Simulation summary

Formula & Space group & Method & Result \\
\hline
AcUZrO6 & P-31c & r2SCAN+U & sizes of spin moments (with spin-orbit coupling, U) 0.83 μB; net spin moment (with spin-orbit coupling) 0.94 μB per formula unit \\
Ce$_{3}$Li$_{4}$PaSe$_{8}$ & R$\bar{3}$m & r2SCAN & sizes of spin moments (with spin-orbit coupling, Ce) 1.07 μB; sizes of spin moments (with spin-orbit coupling, Pa) 1.12 μB; net spin moment (with spin-orbit coupling) 4.83 μB per formula unit \\
BiMnIn2S6 & P-1 & r2SCAN & sizes of spin moments (with spin-orbit coupling, Mn) 3.70 μB \\
Li2ScPuO6 & R3 & r2SCAN+U & sizes of spin moments (with spin-orbit coupling, Pu) 1.14 μB \\
Cl$_{6}$CrHgSb & P312 & r2SCAN+U+rVV10 & sizes of spin moments (with spin-orbit coupling, Cr) 2.74 μB \\
Bi$_{2}$O$_{6}$Re & Aea2 & r2SCAN & sizes of spin moments (with spin-orbit coupling, Re) 0.16 μB; net spin moment (with spin-orbit coupling) 0.42 μB per formula unit \\
Ti3BiH & Pm-3m & r2SCAN & sizes of spin moments (with spin-orbit coupling, Ti) 0.36 μB \\
CuHgO$_{4}$Pt & Imma & r2SCAN+U & sizes of spin moments (with spin-orbit coupling, Cu) 0.67 μB \\
CaNpZr2O8 & Cmmm & r2SCAN & sizes of spin moments (with spin-orbit coupling, Np) 0.93 μB \\
CmTaO$_{4}$ & P2/c & r2SCAN & sizes of spin moments (with spin-orbit coupling, Cm) 6.25 μB \\
CdMn2I6 & C2/m & r2SCAN+U+rVV10 & sizes of spin moments (with spin-orbit coupling, Mn) 4.51 μB \\
Mo$_{2}$Ni$_{3}$O$_{11}$Te & C2/m & r2SCAN+U & sizes of spin moments (with spin-orbit coupling, Ni) 1.69 μB \\